formula & symmetry & case & theory & remark & result & lab value \\
\hline
Nb$_3$CAs & Cmcm & - & N12 & - & formation energy from the elements -0.75 eV atom⁻¹ & - \\
La$_3$Cu$_2$Sn$_4$ & C2/m & +1% biaxial strain in the (100) plane & DFT (PBEsol) & - & cell volume per atom 25.9 Å^3/atom & - \\
SiHBr$_3$ & P6$_3$ & at 8 GPa & vdW-DF2 & - & cell volume per atom 22.3 Å^3/atom & - \\
NaCl-type SrO & - & +3% biaxial strain in the (110) plane & DD-r²SCANH & - & calculated lowest direct bandgap 5.971 eV & unstrained SrO (NaCl type, Fm-3m): smallest direct gap 5.79 eV (single crystal, 2 K, direct gap at X point) \\
Fe$_2$S$_3$N & C2/m & C2/m order with 50% unlike pairs & DFT (PBEsol) & - & cell volume per atom 11.5 Å^3/atom & - \\
Y$_3$Rh$_2$Au & P4/mmm & - & PET-OMat-S (machine-learned potential) & without LO-TO splitting & highest phonon wavenumber at q = 0 (without LO–TO splitting) 195 cm⁻¹ & - \\
Zn$_8$S$_5$Se$_2$Te & P3m1 & - & LAK & - & directionally averaged hole effective mass (harmonic mean) 0.337 m₀; median optical excitation energy 6.549 eV & - \\
UMo6S8 & R-3 & +3% biaxial strain in the (10-10) plane & PBEsol+SOC & - & magnetic moment 0.11 μ_B/atom & - \\
ordered HfS$_{1.5}$Te$_{0.5}$ & P3m1 & - & v2-sregTM & - & electronic DOS in a window of about ±0.2 eV centered on the Fermi energy 0.228 states/eV per atom & - \\
Ga3Al2P2Sb3 & I-4m2 & +4.5% shear strain between [110] and [001] & DFT (PBEsol) & - & E(ε) − E(0) 6.988 meV/atom; τ 1.980 GPa & - \\
Cs2Rb2Ag2PAs & Pm & - & DFT (PBEsol) & doubtful & m$_e$* 0.41 m₀ & - \\
C$_{14}$H$_{12}$Ag$_2$F$_6$N$_4$S$_4$ & P-1 & - & optPBE-vdW & doubtful & directionally averaged hole effective mass (harmonic mean) 7.183 m₀ & - \\
TaCoGe & P-43m & - & MACE-MPA-0 (machine-learned potential) & - & shear modulus (VRH average) 54.13 GPa; polycrystalline Young's modulus (Hill) 145.2 GPa; max. Γ phonon freq. (computed cell) 203.6 cm⁻¹; E − E(F-43m ordering) 188.0 meV/atom; Poisson's ratio ν$_H$ in the Hill approximation 0.342; polycrystalline P-wave velocity 4.578 km s⁻¹ & - \\
RaIrPdSe$_6$ & P-6m2 & - & PET-MAD-S 1.6 (machine-learned potential) & doubtful: it relaxed to a cell whose proportions differ from the given one's by over 8% & cell volume per atom 27.1 Å^3/atom & - \\
Ba$_2$InBi$_5$ & I4mm & -3.6% uniaxial strain along [110], other dimensions held & DFT (PBEsol) & - & calculated E$_{gap}$ 0.00 eV & - \\
MgTiCdGa & Pmmm & -1.5% biaxial strain in the (010) plane & hybrid DFT (HSE06) & - & calculated E$_{gap}$ 0.00 eV & - \\